First-principles data

Calculations on orthorhombic Ta2Mn in Cmcm, orthorhombic with r2SCAN yield a mean interband ε2 from 800 to 2500 nm of 35.
Calculations on cubic ZrCo4Pt in F-43m, cubic with r2SCAN + spin-orbit coupling yield an orbital moments (spins along a, Zr) of -0.009 μB, an orbital moments (spins along a, Co) of 0.055 μB and an orbital moments (spins along a, Pt) of 0.103 μB.
With r2SCAN, we obtain for tetragonal Li2AcInO4 in I-42m, tetragonal a mean Bader charge (Li) of 0.89 e, a mean Bader charge (In) of 1.78 e, a mean Bader charge (Ac) of 2.24 e and a mean Bader charge (O) of -1.45 e.
Calculations on Y3Mg3Ir2Pd in P-62m with r2SCAN yield a field gradient Vzz (Pd) of 2.50 ×10²¹ V/m², a field gradient's asymmetry (Pd) of 0.00, a quadrupole coupling size (Pd) of 39.9 MHz and a highest NQR line (Pd) of 12.0 MHz.
With r2SCAN+U shifted to the HSE06 gap, we obtain for BiCoSeO6 in P-31c a refractive index at 589 nm (across c) of 2.43 and a refractive index at 589 nm (along c) of 2.38.
Calculations on trigonal K3NaCr2Cl9 in P-3m1, trigonal with r2SCAN+U+rVV10 yield a mean Bader basin volume (K) of 22.4 Å³, a mean Bader basin volume (Na) of 8.0 Å³, a mean Bader basin volume (Cr) of 9.9 Å³ and a mean Bader basin volume (Cl) of 30.2 Å³.
With r2SCAN, we obtain for monoclinic Pd3SnSb in Cm, monoclinic an absorption of a small sphere in water (400 to 700 nm) of 20 μm²/μm³ and an absorption of a small sphere in water (700 to 1350 nm) of 5.0 μm²/μm³.
Calculations on Ca2RuZn2 in Immm with r2SCAN yield an energy of formation of -0.1 eV/atom.
With r2SCAN, we obtain for La8Au2In in C2/m a resistivity times mean free path along worst axis of 37.5 ×10⁻¹⁶ Ω m² and a spin polarisation of current of 19 %.
With r2SCAN+rVV10, we obtain for AlCr2Te4 in Fd-3m a states at the Fermi level per eV per atom of its element (Al 3p) of 0.14, a states at the Fermi level per eV per atom of its element (Cr 3d) of 0.58, a states at the Fermi level per eV per atom of its element (Te 5s) of 0.044 and a states at the Fermi level per eV per atom of its element (Te 5p) of 0.17.
Calculations on TlPuCl6 in R-3 with r2SCAN+U yield a mean Bader charge (Tl) of 0.83 e, a mean Bader charge (Pu) of 2.30 e and a mean Bader charge (Cl) of -0.52 e.
With r2SCAN, we obtain for GeIrSe in P21/c a bulk over shear modulus of 1.61, a longitudinal sound speed of 5.02 km/s, a transverse sound speed of 2.93 km/s, a mean sound speed of 3.25 km/s, a Debye temperature of 368 K and a minimum lattice thermal conductivity of 0.88 W/(m K).
Calculations on tetragonal Ca2MgAu4Si3 in P-4m2, tetragonal with r2SCAN yield an electrons per atom (filled shells, Au 5d) of 9.6, a band centre from the Fermi level (filled shells, Au 5d) of -5.53 eV, an electrons per atom (filled shells, Si 3p) of 3.5 and a band centre from the Fermi level (filled shells, Si 3p) of -3.40 eV.
Calculations on tetragonal FePd4Au3 in P4/mmm, tetragonal with r2SCAN yield an interband ε2 (3 eV) of 12 and an interband ε2 (5 eV) of 4.9.
Calculations on CsFe(CO3)2 in R-3 with HSE06 yield a theoretical least direct gap of 3.60 eV.
With r2SCAN+U, we obtain for monoclinic La2NiFeO6 in C2/m, monoclinic a magnetisation of 0.59 T and a spin polarisation at Fermi level of 100 %.
Calculations on tetragonal YMg11 in I41/amd, tetragonal with r2SCAN yield an electrons per atom (filled shells, Y 4d) of 2.6 and a band centre from the Fermi level (filled shells, Y 4d) of -1.17 eV.
Calculations on rhombohedral Ca2Ir3Ga in R-3m, rhombohedral with r2SCAN yield a quadrupole coupling size (Ga) of 34.1 MHz and a highest NQR line (Ga) of 17.1 MHz.
With r2SCAN, we obtain for orthorhombic La4Ni3Ru in Pmm2, orthorhombic a permittivity at 633 nm (ε1) of -2.9 and a permittivity at 633 nm (ε2) of 28.
Calculations on MgPdAg2 in P4/mmm with r2SCAN yield a resistivity times mean free path along worst axis of 18.8 ×10⁻¹⁶ Ω m².
Calculations on monoclinic Tl3Ac2NpTe6 in C2/m, monoclinic with r2SCAN+rVV10 yield a magnetisation of 0.10 T.
With r2SCAN+rVV10, we obtain for monoclinic GeNbTe6 in C2/m, monoclinic a states at the Fermi level of 0.43 per eV per atom.
With r2SCAN, we obtain for rhombohedral La3Ni7Pd2 in R-3m, rhombohedral an energy of formation of -0.4 eV/atom.
Calculations on FePd9Al2 in P4/mmm with r2SCAN yield a nearest neighbours (Fe–Pd) of 2.72 Å, a nearest neighbours (Pd–Al) of 2.72 Å and a nearest neighbours (Pd–Pd) of 2.72 Å.
Calculations on tetragonal CrO(PO4) in P4/n, tetragonal with r2SCAN+U+rVV10 shifted to the HSE06 gap yield a refractive index at long wavelengths of 2.07, an electronic permittivity of 4.29, a refractive index at 589 nm of 2.16, a birefringence at long wavelengths of 0.115, a birefringence at 589 nm of 0.112 and a Abbe number of 16.
Calculations on monoclinic Au7In2Ge2 in C2/m, monoclinic with r2SCAN yield a colour CIELAB (L*) of 89, a colour CIELAB (a*) of -1, a colour CIELAB (b*) of 2 and a colour CIELAB (C*) of 2.
With r2SCAN+U shifted to the HSE06 gap, we obtain for Zn2Ta2VO8 in C2/c a theoretical onset above band gap of 0.05 eV, an onset of direct absorption at 10 per μm of 2.78 eV, a direct absorption at 589 nm of 0.00 per μm and an efficiency of an ideal solar cell 0.5 μm thick by direct absorption of 14.3 %.
Calculations on hexagonal ScCo6Si6 in P6/mmm, hexagonal with r2SCAN yield a resistivity times mean free path along worst axis of 52.8 ×10⁻¹⁶ Ω m².
With HSE06, we obtain for orthorhombic NiP2TeO9 in Pnma, orthorhombic a sizes of the largest moments within atomic spheres (Ni) of 1.73 μB.
Calculations on monoclinic LaGaGe in Cc, monoclinic with r2SCAN yield a states at the Fermi level per eV per atom of its element (La 5d) of 0.26, a states at the Fermi level per eV per atom of its element (La 4f) of 0.052, a states at the Fermi level per eV per atom of its element (Ga 4s) of 0.046, a states at the Fermi level per eV per atom of its element (Ga 4p) of 0.091, a states at the Fermi level per eV per atom of its element (Ge 4s) of 0.036 and a states at the Fermi level per eV per atom of its element (Ge 4p) of 0.079.
Calculations on monoclinic Y2Pd2Ag3 in C2/m, monoclinic with r2SCAN yield a reflectance (450 nm) of 48 %, a reflectance (550 nm) of 46 %, a reflectance (633 nm) of 53 % and a reflectance (650 nm) of 54 %.
With r2SCAN, we obtain for BaCuAg in P-6m2 (remark: metallic, and in good metals electrons carry most of the heat) an electronic thermal conductivity by Wiedemann Franz at 300 K of 51 W/(m K), a bulk over shear modulus of 2.24, a longitudinal sound speed of 3.20 km/s, a transverse sound speed of 1.69 km/s, a mean sound speed of 1.89 km/s, a Debye temperature of 187 K and a minimum lattice thermal conductivity of 0.40 W/(m K).